CePdF₆ (Fm3̄m) was studied in DFT (r2SCAN), where its E_form equals -2.97 eV per atom.

Within r2SCAN+rVV10, zirconium tribromide (ZrBr₃) (P6₃/mcm) is found to have an E_form of -1.58 eV per atom. As measured, it has a formation enthalpy of -636 kJ/mol (hexagonal, 298 K).

ScMn₄Zn₄Ga₄ (I4/mmm) was studied in DFT (r2SCAN), where its E_form equals -0.20 eV per atom.

Within r2SCAN+U, MnV₃O₆ (P1) is found to have an E_form of -2.41 eV per atom.

Tl₂AgAlF₆ (Fm3̄m) was studied in hybrid DFT (HSE06), where its E_form equals -2.48 eV per atom.

BaLu2F8 (C2/m) was studied in DFT (r2SCAN), where its E_form equals -4.38 eV per atom.

Within DFT (r2SCAN), Cs4Sr(O2)3 (P-6m2) is found to have an E_form of -1.15 eV per atom.

Tl₃ScF₆ (Fm3̄m) was studied in r2SCAN0, where its E_form equals -2.89 eV per atom.

Within DFT (r2SCAN), Mo₂I₃Cl₃ (Cc) is found to have an E_form of -0.76 eV per atom.

Within r2SCAN+U, Li2FeO3 (Fdd2) is found to have an E_form of -1.86 eV per atom.

Within hybrid DFT (HSE06), TlCu₄S₃ (P4/mmm) is found to have an E_form of -0.29 eV per atom.

Within DFT (r2SCAN), Na₂Mn₂Cl₃F₃ (R32) is found to have an E_form of -2.35 eV per atom.